* an extra Rh atom in amorphous GeSe, Fermi level at mid-gap: PBEsol on r2SCAN geometries (remark: not checked against measurements; a learned potential made the glass) q of the most stable charge state 1 e
* Ru_i in amorphous SrTiO₃, ε_F = E_g/2, referenced to the VBM: r2SCAN+rVV10 on r2SCAN geometries (remark: not checked against measurements; a learned potential made the glass) q of the most stable charge state 2 e
* Si (space group Fd3̄m, #227), F interstitial at the perfect screw dislocation, Burgers vector 1/2⟨110⟩, line along ⟨110⟩, core structure: glide set, reconstructed with a double period, one defect per 15.4 Å of line: HSE06 on r2SCAN geometries (remark: not checked against measurements) thermodynamically stable defect charge state at the core, midgap Fermi level 1 e, lowest-formation-energy charge state in the bulk crystal, E_F at midgap 1 e, ε(+1/0) − E_VBM,bulk at the core 0.70 eV, +1/-1 charge-state transition energy in the bulk crystal, away from the dislocation, referenced to the bulk valence band edge 0.83 eV
* an extra Sn atom in hydrogenated amorphous silicon carbide (SiC:H) with 42% H, Fermi level at mid-gap: DD-PBE0 on r2SCAN geometries (remark: not checked against measurements; the glass is a bond-switching model; no lower charge was tried) q of the most stable charge state 0.00 e
* Ni_i in amorphous Zn₂SiO₄, ε_F = E_g/2, referenced to the VBM: HSE06 on r2SCAN geometries (remark: not checked against measurements; a learned potential made the glass) q of the most stable charge state 2 e
* an extra Ni atom in amorphous GeSe, Fermi level at mid-gap: PBEsol on r2SCAN geometries (remark: not checked against measurements; a learned potential made the glass) q of the most stable charge state 0.00 e
* SiC (space group F4̄3m, #216), V substituting for Si at the Si core of a 90° Shockley partial, Burgers vector 1/6⟨112⟩, line along ⟨110⟩, glide plane (111), core structure: glide set, with the double-period reconstruction, one defect per 12.3 Å of line: HSE06 on r2SCAN geometries (remark: not checked against measurements) thermodynamically stable defect charge state at the core, midgap Fermi level 0.00 e, lowest-formation-energy charge state in the bulk crystal, E_F at midgap 1 e, ε(+2/0) − E_VBM,bulk at the core 1.05 eV, ε(0/-1) − E_VBM,bulk at the core 1.82 eV, +1/0 charge-state transition energy in the bulk crystal, away from the dislocation, referenced to the bulk valence band edge 1.16 eV, 0/-1 charge-state transition energy in the bulk crystal, away from the dislocation, referenced to the bulk valence band edge 2.08 eV
* Ga_i in amorphous Ta₃N₅, ε_F = E_g/2, referenced to the VBM: PBEsol on r2SCAN geometries (remark: not checked against measurements; a learned potential made the glass) q of the most stable charge state 3 e
* one Sb interstitial in hydrogenated amorphous silicon carbide, a-SiC:H, at 42% H, ε_F = E_g/2, referenced to the VBM: HSE06 on r2SCAN geometries (remark: not checked against measurements; the glass is a bond-switching model) q of the most stable charge state 0.00 e
* CdTe (space group F4̄3m, #216), Cu_i at the Cd-terminated core of the 30° Shockley partial, Burgers vector 1/6⟨112⟩, line along ⟨110⟩, glide plane (111), core structure: glide set, unreconstructed, one defect per 18.5 Å of line: HSE06 on r2SCAN geometries (remark: not checked against measurements) thermodynamically stable defect charge state at the core, midgap Fermi level 1 e, lowest-formation-energy charge state in the bulk crystal, E_F at midgap 1 e
* an extra Ta atom in hydrogenated amorphous silicon nitride (SiN:H) with 20% H, Fermi level at mid-gap: r²SCAN (remark: not checked against measurements; the glass is a bond-switching model) q of the most stable charge state 1 e
* vanadium interstitial in amorphous Si₃N₄, ε_F = E_g/2, referenced to the VBM: HSE06 on r2SCAN geometries (remark: not checked against measurements; a learned potential made the glass; no lower charge was tried; the guest binds to a flaw of the glass in some cells) q of the most stable charge state 0.00 e
* an extra Rh atom in amorphous Ge2As3Se5, Fermi level at mid-gap: r²SCAN (remark: not checked against measurements; a learned potential made the glass; no lower charge was tried; the guest binds to a flaw of the glass in some cells) q of the most stable charge state -1 e
* Ge_i in amorphous ZrO₂, ε_F = E_g/2, referenced to the VBM: DD-PBE0 on r2SCAN geometries (remark: not checked against measurements; a learned potential made the glass) q of the most stable charge state 4 e
* an extra Au atom in amorphous La2O3, Fermi level at mid-gap: DD-PBE0 on r2SCAN geometries (remark: not checked against measurements; a learned potential made the glass) q of the most stable charge state 1 e